LDA gives rutile-phase TiO2 ((001)-oriented film under +0.5% epitaxial strain, P42/mnm symmetry, axes of the ideal rutile cell, a ≤ b) (remark: the same calculation in PBEsol on the r2SCAN+rVV10 structure missed its lab check) an optical permittivity along a of 7.38, an optical permittivity along b of 7.38 and an optical permittivity along c of 8.91.
LDA predicts that Ruddlesden-Popper Ba3Hf2O7 ((001) film at 0% biaxial strain, space group I4/mmm, the ideal Ruddlesden-Popper cell's axes a ≤ b) (remark: the same calculation in PBEsol on the r2SCAN+rVV10 structure missed its lab check) has an optical permittivity along a of 4.54, an optical permittivity along b of 4.54 and an optical permittivity along c of 4.61.
PBEsol predicts that the 16-formula-unit rutile TiO2 cell containing 3 Ga in place of Ti and 1 more in interstitial positions (lowest in energy of the arrangements tried, relaxed to σij = 0, P1 space group, indexed on the ideal rutile cell with a ≤ b) (remark: the same calculation in PBEsol on the r2SCAN+rVV10 structure missed its lab check; the rutile cell can't hold a distortion that may lower it) has an optical permittivity along a of 5.92, an optical permittivity along b of 5.84 and an optical permittivity along c of 7.11.
PBEsol predicts that RP-phase Sr3Ti2O7 with 2 Ca_Sr per 2 f.u. (lowest arrangement found, stress-free, space group Cc, the ideal Ruddlesden-Popper cell's axes a ≤ b) (remark: the same calculation in PBEsol on the r2SCAN+rVV10 structure missed its lab check) has an optical permittivity along a of 5.46, an optical permittivity along b of 5.46 and an optical permittivity along c of 5.24.
PBEsol on r2SCAN+rVV10 geometries gives Ruddlesden-Popper Sr5Ti4O13 ((001) film clamped to the lattice of SrVO3, space group Ccce, the ideal Ruddlesden-Popper cell's axes a ≤ b) (remark: this method missed its lab check) an optical permittivity along a of 5.92, an optical permittivity along b of 5.92 and an optical permittivity along c of 5.60.
LDA gives an anatase TiO2 supercell of 8 formula units with 1 Pb and 2 Ta substituting for Ti (energetically preferred among sampled configurations, mechanically free, P2 structure, axes a ≤ b of the anatase parent cell) (remark: the same calculation in PBEsol on the r2SCAN+rVV10 structure missed its lab check; one mode may be slightly unstable) an optical permittivity along a of 6.23, an optical permittivity along b of 6.23 and an optical permittivity along c of 5.67.
LDA predicts that Zr-doped BaTiO3 perovskite (3 Zr replacing Ti per 8 f.u.) (single SQS, zero stress, space group Cm, pseudocubic a ≤ b ≤ c) (remark: the same calculation in PBEsol on the r2SCAN+rVV10 structure missed its lab check) has an optical permittivity along a of 5.57, an optical permittivity along b of 5.44 and an optical permittivity along c of 5.44.
PBEsol on r2SCAN+rVV10 geometries predicts that anatase TiO2 co-doped with 1 Mg on Ti and 2 F on O sites per 8 formula units (lowest-energy arrangement identified, unstressed, Cm, a ≤ b in the ideal anatase setting) (remark: this method missed its lab check) has an optical permittivity along a of 6.05, an optical permittivity along b of 5.44 and an optical permittivity along c of 5.37.